monoclinic V3Sb2 [C2/m, no. 12]
functional: r²SCAN
unscreened plasma frequency: 2.33 eV
root-mean-square Fermi velocity: 2.83 ×10⁵ m/s
electrical resistivity times electron MFP: 27.5 ×10⁻¹⁶ Ω m²
min. plasma freq.: 1.91 eV
maximum plasma frequency: 2.55 eV
ρλ product along the best axis: 22.9 ×10⁻¹⁶ Ω m²

Zr2Co21B6 [Fm-3m]
functional: r²SCAN
unscreened plasma frequency: 2.73 eV
root-mean-square Fermi velocity: 1.73 ×10⁵ m/s
electrical resistivity times electron MFP: 16.5 ×10⁻¹⁶ Ω m²
current spin polarisation P: 65 %

TiTaRh [C2/m]
functional: r²SCAN
unscreened plasma frequency: 4.69 eV
root-mean-square Fermi velocity: 4.56 ×10⁵ m/s
electrical resistivity times electron MFP: 11.1 ×10⁻¹⁶ Ω m²
min. plasma freq.: 3.87 eV
maximum plasma frequency: 5.46 eV
ρλ product along the best axis: 8.22 ×10⁻¹⁶ Ω m²

orthorhombic Ba5LaIn6 [Immm, no. 71]
functional: r²SCAN
unscreened plasma frequency: 2.78 eV
root-mean-square Fermi velocity: 4.25 ×10⁵ m/s
electrical resistivity times electron MFP: 30.3 ×10⁻¹⁶ Ω m²
min. plasma freq.: 2.24 eV
maximum plasma frequency: 3.07 eV
ρλ product along the best axis: 25.2 ×10⁻¹⁶ Ω m²

monoclinic Ta3WB4 [Pm, no. 6]
functional: r²SCAN
unscreened plasma frequency: 5.20 eV
root-mean-square Fermi velocity: 6.73 ×10⁵ m/s
electrical resistivity times electron MFP: 13.3 ×10⁻¹⁶ Ω m²
min. plasma freq.: 4.45 eV
maximum plasma frequency: 6.04 eV
ρλ product along the best axis: 10.5 ×10⁻¹⁶ Ω m²

Sr2CaPd8Pt [R-3m]
functional: r²SCAN
unscreened plasma frequency: 2.81 eV
root-mean-square Fermi velocity: 2.69 ×10⁵ m/s
electrical resistivity times electron MFP: 19.8 ×10⁻¹⁶ Ω m²
min. plasma freq.: 2.17 eV
maximum plasma frequency: 3.07 eV
ρλ product along the best axis: 16.2 ×10⁻¹⁶ Ω m²

monoclinic Bi3Te4 [C2/m, no. 12]
functional: r²SCAN+rVV10
unscreened plasma frequency: 2.74 eV
root-mean-square Fermi velocity: 5.39 ×10⁵ m/s
electrical resistivity times electron MFP: 37.3 ×10⁻¹⁶ Ω m²
min. plasma freq.: 1.32 eV
maximum plasma frequency: 3.51 eV
ρλ product along the best axis: 24.3 ×10⁻¹⁶ Ω m²

Zr3GeCN [P-3m1]
functional: r²SCAN
unscreened plasma frequency: 3.90 eV
root-mean-square Fermi velocity: 5.29 ×10⁵ m/s
electrical resistivity times electron MFP: 18.9 ×10⁻¹⁶ Ω m²
min. plasma freq.: 3.75 eV
maximum plasma frequency: 3.97 eV
ρλ product along the best axis: 18.0 ×10⁻¹⁶ Ω m²

trigonal CaLaPt2Zn2 [P-3m1, no. 164]
functional: r²SCAN
unscreened plasma frequency: 4.28 eV
root-mean-square Fermi velocity: 4.86 ×10⁵ m/s
electrical resistivity times electron MFP: 15.2 ×10⁻¹⁶ Ω m²
min. plasma freq.: 3.52 eV
maximum plasma frequency: 4.61 eV
ρλ product along the best axis: 13.7 ×10⁻¹⁶ Ω m²

rhombohedral Au5Zn5Al2 [R-3m, no. 166]
functional: r²SCAN
unscreened plasma frequency: 6.93 eV
root-mean-square Fermi velocity: 11.7 ×10⁵ m/s
electrical resistivity times electron MFP: 12.5 ×10⁻¹⁶ Ω m²
min. plasma freq.: 5.43 eV
maximum plasma frequency: 7.57 eV
ρλ product along the best axis: 10.7 ×10⁻¹⁶ Ω m²

Ba2CuAu3Sn4 [P-4m2]
functional: r²SCAN
unscreened plasma frequency: 4.81 eV
root-mean-square Fermi velocity: 7.51 ×10⁵ m/s
electrical resistivity times electron MFP: 16.4 ×10⁻¹⁶ Ω m²
min. plasma freq.: 3.69 eV
maximum plasma frequency: 5.28 eV
ρλ product along the best axis: 13.4 ×10⁻¹⁶ Ω m²

Sc2Mg3Zr2 [Cmmm]
functional: r²SCAN
unscreened plasma frequency: 3.08 eV
root-mean-square Fermi velocity: 3.44 ×10⁵ m/s
electrical resistivity times electron MFP: 20.8 ×10⁻¹⁶ Ω m²
min. plasma freq.: 2.27 eV
maximum plasma frequency: 3.60 eV
ρλ product along the best axis: 16.3 ×10⁻¹⁶ Ω m²

tetragonal ScZrRuCu [P4mm, no. 99]
functional: r²SCAN
unscreened plasma frequency: 4.81 eV
root-mean-square Fermi velocity: 4.72 ×10⁵ m/s
electrical resistivity times electron MFP: 10.5 ×10⁻¹⁶ Ω m²
min. plasma freq.: 4.62 eV
maximum plasma frequency: 5.18 eV
ρλ product along the best axis: 9.36 ×10⁻¹⁶ Ω m²

orthorhombic Ba2Zn3In5 [Ibam, no. 72]
functional: r²SCAN
unscreened plasma frequency: 4.42 eV
root-mean-square Fermi velocity: 7.18 ×10⁵ m/s
electrical resistivity times electron MFP: 19.3 ×10⁻¹⁶ Ω m²
min. plasma freq.: 4.11 eV
maximum plasma frequency: 4.59 eV
ρλ product along the best axis: 17.9 ×10⁻¹⁶ Ω m²

TaNiIr [P63/mmc]
functional: r²SCAN
unscreened plasma frequency: 2.97 eV
root-mean-square Fermi velocity: 4.78 ×10⁵ m/s
electrical resistivity times electron MFP: 28.1 ×10⁻¹⁶ Ω m²
min. plasma freq.: 2.54 eV
maximum plasma frequency: 3.68 eV
ρλ product along the best axis: 18.1 ×10⁻¹⁶ Ω m²

monoclinic Sr2ScIrO6 [C2/m, no. 12]
functional: r²SCAN
unscreened plasma frequency: 2.10 eV
root-mean-square Fermi velocity: 2.69 ×10⁵ m/s
electrical resistivity times electron MFP: 32.5 ×10⁻¹⁶ Ω m²
min. plasma freq.: 2.06 eV
maximum plasma frequency: 2.17 eV
ρλ product along the best axis: 30.8 ×10⁻¹⁶ Ω m²